Computed values

hydroxylated rutile SnO2(110), with 4.7 terminal OH and 4.7 bridging OH per nm², ordered monolayer of the silanetriol C18H40O3Si (O-H* + R-Si(OH)3 → O-Si(OH)2R* + H2O, R = octadecyl), Γ = 4.66 molecules nm⁻², 2/cell; rev-vdW-DF2 (remark: this kind of calculation missed its lab check; sensitive to the slab's thickness; such changes were mostly too negative; the silanes aren't cross-linked); WF shift vs. uncoated substrate (flat-band vacuum-level step): 0.06 eV
a-In-Zn-O (cation ratio In:Zn = 5:1), O atom (bonded to 4 In; 2.96 Å from the defect) at an O vacancy (charge 0; the missing O was bonded to 3 In and 1 Zn; nearest metals In at 2.0 Å, In at 2.2 Å, In at 2.5 Å, Zn at 3.3 Å and In at 3.5 Å); DFT-r2SCAN (remark: such values missed their lab check; a learned potential made the glass; it may ionize in a larger cell); ¹⁷O NMR quadrupolar coupling parameter C_Q: -2.73 MHz; asymmetry parameter η of the electric field gradient tensor: 0.41
a-In-Ga-O (cation ratio In:Ga = 3:1), O atom (bonded to 3 In and 1 Ga at 1.90 to 2.34 Å), defect-free, melt-quenched sample 6; LAK on r2SCAN geometries (remark: such values missed their lab check; a learned potential made the glass); ¹⁷O NMR quadrupolar coupling parameter C_Q: 1.90 MHz
one Cl atom replacing one O atom in amorphous In-Zn oxide (In:Zn atomic ratio 1:2), at an O site with original Zn–O bonds of 1.96 and 2.03 Å and In–O bonds of 2.06 and 2.46 Å; DD-PBE0 (remark: a learned potential made the glass; not checked against measurements; one site in one model; includes a lasting rearrangement of the glass); Fermi level, counted upwards from the conduction band minimum, at which the ion takes two electrons and parts into a neutral O vacancy and a distant ion (charge +1): 0.25 eV
amorphous indium gallium zinc oxide with an atomic ratio of In:Ga:Zn = 1:2:1, O atom (bonded to 2 Ga and 1 Zn; to 3 Ga and 1 Zn without the defect; 3.19 Å from the defect) at an O vacancy holding two H (charge +2; as one H on metal and a hydroxyl; the missing O was bonded to 2 Ga and 1 Zn; nearest metals Ga at 1.6 Å, Zn at 2.7 Å, Ga at 2.8 Å, Ga at 2.8 Å and Ga at 3.1 Å); DFT-r2SCAN (remark: not checked against measurements; a learned potential made the glass; without the cell's charged background, about 0.2 eV higher per unit of positive charge; with the core hole its sign may differ); initial-state O 1s core-level shift (CLS) from the mean O binding energy in the defect-free film: 0.06 eV; initial-state O 1s core-level shift (CLS) from the same atom's binding energy in the pristine structure: -0.52 eV
hydroxylated wurtzite ZnO(0001), with 5.6 bridging OH per nm², C atom (in C2H5OZn; bonded to 3 H and C) of the adsorbed product of the step O-ZnEt* + H2O2 → O-Zn(OEt)* + H2O (earlier: ZnEt2 binds at O-H and loses Et as C2H6), coverage 0.92 per nm²; HSE06 ΔSCF on r2SCAN+rVV10 geometries (remark: not checked against measurements; the slab has an unscreened polarization field; the product may have lower forms); core-level C 1s binding-energy shift relative to C bonded to 3 H and C in gaseous ZnEt2: -2.14 eV
amorphous In-Ga oxide (In:Ga = 1:1), Ga atom (bonded to 4 O; to 5 O without the defect; 2.96 Å from the defect) at an O vacancy holding two H (charge +2; as one H on metal and a hydroxyl; the missing O was bonded to 2 In and 2 Ga; nearest metals Ga at 2.0 Å, In at 2.3 Å, Ga at 2.3 Å, In at 3.0 Å and In at 3.3 Å); DFT-r2SCAN (remark: such values missed their lab check; a learned potential made the glass; the sign means little, as η is near 1); ⁷¹Ga quadrupole coupling constant (C_Q): 30.3 MHz; asymmetry parameter η of the electric field gradient tensor: 0.92
α-cristobalite SiO2(101) with 2.4 OSiMe3 and 2.4 OH per nm², surface Si atom (bonded to O and 2 C, and to F of the adsorbate; 1.4 Å below the adsorbate-free surface's top heavy atom) beside reacted SF4 (split into CH3F3S (with CH3 from the slab, with no bond to the surface) and F (on Si)), coverage 0.61 per nm²; PBEsol ΔSCF on r2SCAN+rVV10 geometries (remark: its lab check passed, but had no case like this; one of several forms of this termination; other products may be lower); BE(Si 2p3/2) relative to E_vac of the surface prior to adsorption (single-line experimental calibration): 106.67 eV; Si 2p3/2 BE shift from the substrate signal: -0.92 eV
amorphous Si2N2O with 1.7 × 10¹⁴ NH2/cm², 3.4 × 10¹⁴ OH/cm² and 3.4 × 10¹⁴ NH/cm², etch step (*NH)(*O)SiF2 + HF(g) → (*O)SiF3···*NH2 (HF adding across the Si-N back bond, with a neighbouring group of the surface as the proton's relay; once the site has reacted with 1 HF), site: Si, initial bonds (Å): F 1.58, F 1.60, O 1.62, N 1.68, cell area (nm²): 1.18; r2SCAN+rVV10 (remark: its edge-sharing tetrahedra may be unusually reactive; one patch of a glass that a learned potential made; one site of one small amorphous model; the product has a lower form; the surface is metastable, as it has a lower form); final-state length of the newly formed Si–F bond: 1.60 Å; shorter formed N–H bond length, final state: 1.01 Å; length of the longer of the two newly formed N-H bonds in the product: 1.11 Å
Si2H6* → 2 SiH3* on F-precovered Mo(110) (7.1 F/nm²), slab area 1.12 × 10⁻¹⁴ cm² per cell; RPBE//rev-vdW-DF2 (remark: not checked against measurements; the layer rearranges into a higher form than its reference, and a lower one may exist; an adsorbate has partly split; an adsorbed state may be short-lived; it may split as it lands); reaction energy E_rxn, non-interacting separate adsorbates: 0.48 eV
BeTe in F-43m, (100) surface, 19.8 Å slab, relaxed in the 1×1 cell, cut between atomic planes 1.42 Å apart, with Be outermost on one side and Te on the other, on the side cut with Te outermost, for the outermost Te atom; DFT-r2SCAN (remark: the clean faces are a reconstruction, which may need heat to form; may depend on the slab's thickness); out-of-plane displacement Δz from the bulk site (positive outward): -0.03 Å; in-plane shift Δr_∥ from the bulk lattice site: 0.00 Å; partial charge from Bader analysis: -0.89 e; d_min(Te-Be): 2.424 Å
the gas-phase protolysis HfF4 + HBr → HfBrF3 + HF; transition-state theory with Eckart tunneling on CCSD(T)//ωB97X-D3(BJ) (remark: the same calculation in ωB97M-V missed its lab check on rates; its basis overbinds saddles with such heavy atoms, so the barrier is probably too low); log10 of the high-pressure-limit rate constant (cm³ molecule⁻¹ s⁻¹) at 100 °C: -14.9; log10 of the high-pressure-limit rate constant (cm³ molecule⁻¹ s⁻¹) at 200 °C: -14.4; log10 of the high-pressure-limit rate constant (cm³ molecule⁻¹ s⁻¹) at 300 °C: -14.1; log10 of the high-pressure-limit rate constant (cm³ molecule⁻¹ s⁻¹) at 400 °C: -13.9